Calculated properties

compound	symmetry	system	theory	remark	highest Γ-point phonon frequency [cm^-1]	observed
InBN₂	R3m, No. 160	-	MACE-MPA-0 (machine-learned potential)	without LO-TO splitting	1077	-
HgMg₂S₂Se	P3m1, No. 156	-	MACE-MPA-0 (machine-learned potential)	without LO-TO splitting	324	-
TiO₂	-	2D slab	TPSS	without LO-TO splitting	631	-
ordered Ge₀.₇₅Si₀.₂₅	C2/m, No. 12	biaxially strained by +1.6% in the (100) plane, cell otherwise fixed	PET-OMAD-S (machine-learned potential)	without LO-TO splitting	425	-
Hf3TiS8	Pmm2	-	MACE-MPA-0 (machine-learned potential)	without LO-TO splitting	364	-
AlBN₂	Cm, No. 8	-	DFT (PBEsol)	without LO-TO splitting	1128	-
C	Fd3̄m, No. 227	(111) biaxial strain, ε = +0.5%	non-SCC DFTB (tight binding)	without LO-TO splitting	1359	unstrained C (diamond, Fd-3m): highest zone-centre phonon = 1332.3 cm⁻¹ (triply degenerate, only first-order mode, Raman)
ordered Al₀.₂₅In₀.₅Ga₀.₂₅As	P4̄2m, No. 111	+1.6% strain applied along the [001] axis	DFT (PBEsol)	without LO-TO splitting	332	-